Simulation summary

homogeneous gas reaction OsO₄ + HCHO → OsO₂(HCOO)(OH) (addition route)
functional: transition-state theory with Eckart tunneling on CCSD(T)//ωB97X-D3(BJ)
remark: not checked against measurements; may be far slower at low pressure; its basis overbinds saddles with such heavy atoms, so the barrier is probably too low
log10 k_HPL at 100 °C (k in cm³/molecule/s): -27.6
log10 k_HPL at 200 °C (k in cm³/molecule/s): -24.6
log10 k_HPL at 300 °C (k in cm³/molecule/s): -22.6
log10 k_HPL at 400 °C (k in cm³/molecule/s): -21.1

HfO₂ (polar orthorhombic Pca2₁) doped with Cr on 6.25% of the cation sublattice and charge-balanced by vacancies on 1.56% of O sites, zero external stress, random alloy modelled by one Hf₃₀Cr₂O₆₃ SQS
functional: DFT-r2SCAN
remark: not checked against measurements
mean optical dielectric constant: 4.75